Calculations on monoclinic U2Mo3Ge4 [P21/c] with r2SCAN yield an electrons per atom (filled shells, U 6d) of 2.9, a band centre from the Fermi level (filled shells, U 6d) of -3.25 eV, an electrons per atom (filled shells, U 5f) of 2.9, a band centre from the Fermi level (filled shells, U 5f) of -0.70 eV, an electrons per atom (filled shells, Mo 4d) of 5.3 and a band centre from the Fermi level (filled shells, Mo 4d) of -2.33 eV. Calculations on trigonal SnSbAs [P3m1] with r²SCAN+rVV10 yield an electrons per atom (filled shells, Sn 5s) of 1.6, a band centre from the Fermi level (filled shells, Sn 5s) of -6.99 eV, an electrons per atom (filled shells, Sn 5p) of 2.3, an electrons per atom (filled shells, Sb 5s) of 1.7, a band centre from the Fermi level (filled shells, Sb 5s) of -9.12 eV and an electrons per atom (filled shells, Sb 5p) of 3.1. With r2SCAN, we obtain for tetragonal Ni5GaP [P4/mmm] an electrons per atom (filled shells, Ni 3d) of 8.9, a band centre from the Fermi level (filled shells, Ni 3d) of -2.12 eV, an electrons per atom (filled shells, Ga 4s) of 1.3, a band centre from the Fermi level (filled shells, Ga 4s) of -7.75 eV, an electrons per atom (filled shells, Ga 4p) of 2.6 and a band centre from the Fermi level (filled shells, Ga 4p) of -4.22 eV. With r2SCAN, we obtain for Cs2NbF7 [C2/c] an electrons per atom (filled shells, Cs 5p) of 6.0, a band centre from the valence band top (filled shells, Cs 5p) of -4.52 eV, an electrons per atom (filled shells, Nb 4d) of 2.1, a band centre from the valence band top (filled shells, Nb 4d) of -3.40 eV, an electrons per atom (filled shells, F 2p) of 5.6 and a band centre from the valence band top (filled shells, F 2p) of -1.68 eV.